Simulation summary

gas-phase ion-pair formation e⁻ + TiCl3(OPh) → TiCl3⁻ + OPh⁺ + e⁻ by PBE0-D3(BJ)//ωB97X-D3(BJ) (remark: not checked against measurements) => minimum energy thermochemically required for the reaction at 0 K 9.84 eV
the gas-phase dissociative ionization e⁻ + MoO2MeCl → MoO2Cl + CH3⁺ + 2 e⁻ by ωB97M-V//ωB97X-D3(BJ) (remark: not checked against measurements) => minimum energy thermochemically required for the reaction at 0 K 12.66 eV
the gas-phase dissociative electron attachment e⁻ + AsFCl2 → AsCl2⁻ + F by CCSD(T)//ωB97X-D3(BJ) (remark: not checked against measurements; a ground state's spin is unsure) => minimum energy thermochemically required for the reaction at 0 K 2.77 eV
gas-phase dissociative ionization e⁻ + Ti(SiH3)(OMe)3 → Ti(SiH3)(OMe)2 + OCH3⁺ (rearranged) + 2 e⁻ by r2SCAN-D4//ωB97X-D3(BJ) (remark: not checked against measurements) => minimum energy thermochemically required for the reaction at 0 K 11.88 eV
gas-phase dissociative ionization e⁻ + Ru(dmbd) → Ru + dmbd⁺ + 2 e⁻, dmbd: 2,3-dimethylbutadiene by ωB97M-V//ωB97X-D3(BJ) (remark: not checked against measurements; unsure, as CCSD(T) disagrees; an atom's spin-orbit lowering may be too small) => minimum energy thermochemically required for the reaction at 0 K 10.74 eV
electron-attachment-induced cleavage of vapor-phase SeHCl into neutral SeCl and the atomic hydrogen anion by PBE0-D3(BJ)//ωB97X-D3(BJ) (remark: not checked against measurements) => minimum energy thermochemically required for the reaction at 0 K 2.33 eV
gas-phase dissociative electron attachment e⁻ + Ir(Me-amd)(C2H4)2 → Ir(C2H4)2⁻ + Me-amd, Me-amd: N,N'-dimethylacetamidinato by B2GP-PLYP-D3(BJ)//ωB97X-D3(BJ) (remark: not checked against measurements) => minimum energy thermochemically required for the reaction at 0 K 2.86 eV
gas-phase dissociative ionization e⁻ + AsCl2(SMe) → AsCl(SMe) + Cl⁺ + 2 e⁻ by PBE0-D3(BJ)//ωB97X-D3(BJ) (remark: not checked against measurements) => minimum energy thermochemically required for the reaction at 0 K 16.16 eV
the gas-phase dissociative electron attachment e⁻ + GeOI → GeO⁻ + I by CCSD(T)//ωB97X-D3(BJ) (remark: not checked against measurements) => minimum energy thermochemically required for the reaction at 0 K 0.00 eV
gas-phase dissociative electron attachment e⁻ + HNsBu2 → CH3CH2CHNHCH(CH3)CH2CH3⁻ + CH3, parent molecule: di-sec-butylamine by ωB97M-V//ωB97X-D3(BJ) (remark: not checked against measurements) => minimum energy thermochemically required for the reaction at 0 K 3.67 eV
gas-phase dissociative ionization e⁻ + SiH2(OMe) → SiH2 + OCH3⁺ (rearranged) + 2 e⁻ by r2SCAN-D4//ωB97X-D3(BJ) (remark: not checked against measurements) => minimum energy thermochemically required for the reaction at 0 K 11.27 eV
gas-phase electron-impact dissociative ionization e + Si2H4 → Si2H3⁺ + H + 2e, parent molecule: disilene by PBE0-D3(BJ)//ωB97X-D3(BJ) (remark: not checked against measurements) => minimum energy thermochemically required for the reaction at 0 K 10.81 eV
the gas-phase ion-pair formation e⁻ + Ti(OMe)4 → Ti(OMe)3⁺ + OCH3⁻ + e⁻ by ωB97M-V//ωB97X-D3(BJ) (remark: not checked against measurements) => minimum energy thermochemically required for the reaction at 0 K 9.12 eV
gas-phase dissociative electron attachment e⁻ + Mo(EtCp)(CO)2(NO) → Mo(CO)2(NO) + EtCp⁻ by ωB97M-V//ωB97X-D3(BJ) (remark: not checked against measurements; the double hybrid and the other functionals disagree) => minimum energy thermochemically required for the reaction at 0 K 3.47 eV
gas-phase electron-impact dissociative ionization e + MoF3Cl2 → MoF3Cl⁺ + Cl + 2e by PBE0-D3(BJ)//ωB97X-D3(BJ) (remark: not checked against measurements) => minimum energy thermochemically required for the reaction at 0 K 11.74 eV
capture of a free electron by vapor-phase Ir(CO)(PH3) with dissociation to Ir(PH3)⁻ + CO by ωB97M-V//ωB97X-D3(BJ) (remark: not checked against measurements; a ground state's spin is unsure) => minimum energy thermochemically required for the reaction at 0 K 1.78 eV
gas-phase ion-pair formation e⁻ + AlH(tBu) → AlH⁻ + tBu⁺ + e⁻ by B2GP-PLYP-D3(BJ)//ωB97X-D3(BJ) (remark: not checked against measurements) => minimum energy thermochemically required for the reaction at 0 K 8.03 eV
gas-phase ion-pair formation e⁻ + SiHMe(OEt) → SiHMe⁻ + OEt⁺ (rearranged) + e⁻ by CCSD(T)//ωB97X-D3(BJ) (remark: not checked against measurements) => minimum energy thermochemically required for the reaction at 0 K 9.38 eV
electron-attachment-induced cleavage of vapor-phase Hf(CF3)Cl3 into neutral Hf(CF3)Cl2 and the atomic chlorine anion by ωB97M-V//ωB97X-D3(BJ) (remark: not checked against measurements) => minimum energy thermochemically required for the reaction at 0 K 1.82 eV
gas-phase dissociative electron attachment e⁻ + AlCl(NHMe) → AlCl⁻ + NHMe by r2SCAN-D4//ωB97X-D3(BJ) (remark: not checked against measurements) => minimum energy thermochemically required for the reaction at 0 K 1.98 eV
gas-phase dissociative electron attachment e⁻ + AsH2(OiPr) → AsH2⁻ + OiPr by r2SCAN-D4//ωB97X-D3(BJ) (remark: not checked against measurements) => minimum energy thermochemically required for the reaction at 0 K 1.47 eV
electron-attachment-induced cleavage of vapor-phase TaCl3(NH2) into neutral TaCl2(NH2) and the atomic chlorine anion by B2GP-PLYP-D3(BJ)//ωB97X-D3(BJ) (remark: not checked against measurements; a ground state's spin is unsure) => minimum energy thermochemically required for the reaction at 0 K 0.98 eV
electron-attachment-induced cleavage of vapor-phase ZnClBr into neutral ZnCl and the atomic bromine anion by PBE0-D3(BJ)//ωB97X-D3(BJ) (remark: not checked against measurements) => minimum energy thermochemically required for the reaction at 0 K 0.55 eV
process SnHI3(g) + e⁻ → SnI3(g) + H⁺(g) + 2e⁻ by r2SCAN-D4//ωB97X-D3(BJ) (remark: not checked against measurements) => minimum energy thermochemically required for the reaction at 0 K 16.10 eV
gas-phase dissociative ionization e⁻ + Mo(iPrCp)2H2 → Mo(iPrCp)H2 + iPrCp⁺ (rearranged) + 2 e⁻ by r2SCAN-D4//ωB97X-D3(BJ) (remark: not checked against measurements) => minimum energy thermochemically required for the reaction at 0 K 11.81 eV
the gas-phase dissociative ionization e⁻ + SiHClI → SiHCl + I⁺ + 2 e⁻ by B2GP-PLYP-D3(BJ)//ωB97X-D3(BJ) (remark: not checked against measurements) => minimum energy thermochemically required for the reaction at 0 K 12.23 eV
reaction GeF4(OH2)(g) + e⁻ → GeF3(OH2)⁻(g, weakly bound fragment complex) + F(g) by B2GP-PLYP-D3(BJ)//ωB97X-D3(BJ) (remark: not checked against measurements) => minimum energy thermochemically required for the reaction at 0 K 1.26 eV
formation of the CF3⁺/CF2⁻ ion pair in electron collisions with free C2F5 molecules, parent molecule: pentafluoroethyl radical by ωB97M-V//ωB97X-D3(BJ) (remark: not checked against measurements) => minimum energy thermochemically required for the reaction at 0 K 11.14 eV
gas-phase dissociative electron attachment e⁻ + MoCl3(NEtMe) → MoCl3 + NEtMe⁻ by r2SCAN-D4//ωB97X-D3(BJ) (remark: not checked against measurements) => minimum energy thermochemically required for the reaction at 0 K 2.37 eV
gas-phase dissociative ionization e⁻ + GeMeF2 → GeF2⁺ + CH3 + 2 e⁻ by ωB97M-V//ωB97X-D3(BJ) (remark: not checked against measurements) => minimum energy thermochemically required for the reaction at 0 K 12.48 eV
gas-phase dissociative electron attachment e⁻ + WF5(NEt2) → WF4(NEt2) + F⁻ by PBE0-D3(BJ)//ωB97X-D3(BJ) (remark: not checked against measurements) => minimum energy thermochemically required for the reaction at 0 K 1.18 eV
gas-phase dissociative ionization e⁻ + IrCp(NCMe) → Ir(NCMe)⁺ + Cp + 2 e⁻, NCMe: acetonitrile by ωB97M-V//ωB97X-D3(BJ) (remark: not checked against measurements) => minimum energy thermochemically required for the reaction at 0 K 10.14 eV